Simulation summary

We ran r²SCAN on cubic TaCo (Pm-3m, no. 221) (biaxially strained by -2% in the (001) plane) (remark: not the ground state; doubtful) and found that its V/N is 14.2 Å3/atom.

We ran SevenNet-l3i5 (machine-learned potential) on tetragonal AgMn$_{2}$SbTe$_{4}$ (I-42m, no. 121) (remark: not the ground state) and found that its polycrystalline shear modulus in the Voigt-Reuss-Hill approximation is 5.94 GPa, its Young's modulus (Voigt–Reuss–Hill average) is 16.79 GPa, its elastic stiffness coefficient c$_{11}$ is 37.62 GPa, its elastic stiffness coefficient c$_{12}$ is 26.45 GPa, its elastic stiffness coefficient c$_{13}$ is 29.60 GPa and its elastic stiffness coefficient c$_{33}$ is 42.02 GPa.

We ran GGA-PBEsol on HfZr2Mn3 (P-3m1) (spins ferromagnetic) and found that its calculated VBM–CBM gap is 0.00 eV.

When monoclinic As$_{2}$TeSeBr$_{2}$ (Pm, no. 6) is calculated with rVV10, the E$_{f}$ is -0.39 eV atom⁻¹.